First-principles data

amorphous In-Ga oxide (In:Ga = 1:2), O atom (bonded to 3 Ga; 3.01 Å from the defect) at an O vacancy holding two H (charge +2; as one H on metal and a hydroxyl; the missing O was bonded to 2 In and 1 Ga; nearest metals Ga at 1.9 Å, In at 2.3 Å, In at 2.4 Å, In at 3.4 Å and Ga at 3.5 Å) / HSE06 on r2SCAN geometries (remark: such values missed their lab check; a learned potential made the glass; includes a lasting rearrangement of the glass) / oxygen-17 quadrupolar coupling C_Q: 5.00 MHz
zinc-blende AsGa in F$\bar{4}$3m, diffusion of interstitial Be, path: the lowest for long-range travel, charge +2 / DFT (PBEsol) / migration energy ΔE$_m$: 0.63 eV
gaseous As(OEt), name: ethoxoarsenic / binary-encounter-Bethe (BEB) theory on G0W0 levels//ωB97X-D3(BJ) (remark: not checked against measurements) / electron-impact total ionization cross section (TICS) at 70 eV: 11.6 Å² / electron-impact total ionization cross section (TICS) at 100 eV: 11.2 Å² / electron-impact total ionization cross section (TICS) at 200 eV: 8.77 Å² / electron-impact total ionization cross section (TICS) at 500 eV: 5.10 Å² / electron-impact total ionization cross section (TICS) at 1000 eV: 3.08 Å²
reaction Hf(N(CH3)2)4(NH)* + H* → Hf(N(CH3)2)3(NH)* + HN(CH3)2* on Hf/N-terminated HfN(100) / rev-vdW-DF2 (remark: this method missed its lab check; a much lower path may exist) / activation energy relative to the separately adsorbed reactants: 1.91 eV
reaction Rh(acac)(cod)* → Rh(cod)* + acac* on Rh(100), acac: acetylacetonate, cod: 1,5-cyclooctadiene / rev-vdW-DF2 (remark: this method missed its lab check) / activation barrier relative to the adsorbed reactant: 0.53 eV / E$_{TS}$ − E(gas-phase reactant): -2.74 eV
fluorinated ($\bar{1}$11)-oriented slab of monoclinic ZrO$_2$ with 18.0 × 10¹⁴ fluorine atoms per cm², reaction Zr* + F* + CH4(g) → Zr(CH3)* + HF(g) at a top Zr atom (originally bonded to 6 F; already out on the surface, 6.4 Å from its lattice site), with surface reconstruction, 1.33 nm² surface cell / RPBE//r2SCAN+rVV10 (remark: not checked against measurements; includes a rearrangement of the surface; the surface has many rebuilt forms, and lower ones may exist; the surface is metastable, as it has a lower form) / reaction energy of the ligand's uptake: 4.38 eV
bare InP(110), band of the In-Cl stretch of Cl bonded to In (one mode per cell) at the reacting site after the step HfCl4 → HfCl3* + Cl*, 1.5 nm² cell / rev-vdW-DF2 (remark: the product may have lower forms) / harmonic wavenumber: 304 cm-1
AlRh in Pm$\bar{3}$m, one P atom captured by the Al monovacancy, P adjacent to 8 Rh and 6 Al / DFT (r2SCAN) (remark: not checked against measurements; the small cell strains the interstitial, raising its energy) / interstitial P–vacancy binding energy without zero-point correction (positive = attractive): 5.12 eV / ZPE-corrected binding energy of interstitial phosphorus to the vacancy (positive for attraction): 5.16 eV